formula; symmetry; method; K0 [GPa]
HO₅TiV; P1̄; r2SCAN+U+rVV10; 124
LuO₂Sc; R3̄m; DFT-r2SCAN; 131
MnGa4Al; I4/mcm; DFT-r2SCAN; 71
Al₅Ru₈Ta₃; I4/mmm; DFT-r2SCAN; 249
Ir₂La₃Zn; Pnma; DFT-r2SCAN; 61
NiPt₂; P3̄m1; DFT-PBEsol; 261
Ca₃Se₂Te; Immm; r2SCAN+rVV10; 49
GeLa₂Pt; P2₁/m; DFT-r2SCAN; 72
Mg₂O₆PbZr; R3; DFT-r2SCAN; 146
Ti₃W; Fm3̄m; DFT-r2SCAN; 153
PrOs4As12; Im-3; DFT-r2SCAN; 144
O₆ReW; P4/mmm; DFT-r2SCAN; 261
B₄Co₄Lu; P4₂/nmc; DFT-r2SCAN; 243
CaMg2Zr3N6; P-3m1; DFT-r2SCAN; 184
Ga₆KPt; P4/mmm; r2SCAN+rVV10; 69
MoPd₂; Immm; DFT-r2SCAN; 241
Mg₅O₆V; C2/m; r2SCAN+U; 170
GdIn₃₁O₄₈; P1; DFT-r2SCAN; 158
GeLa₃Te₂; P3̄m1; r2SCAN+D4; 57
Ni6CdSnN2; Fm-3m; DFT-r2SCAN; 203
BaMg₂N₂; P3̄m1; DFT-r2SCAN; 92
Cu₃Ga₄Se₈; P4̄; r2SCAN+rVV10; 59
AsMo₂ReTe₃; P1̄; DFT-r2SCAN; 36
Al₂O₇Si₂; C2/m; DFT-r2SCAN; 195